DFT results

| Compound | Space group | Method | ΔHf [eV per atom] |
|---|---|---|---|
| delafossite CuGaO2 | R-3m | RPA@r²SCAN | -1.58 |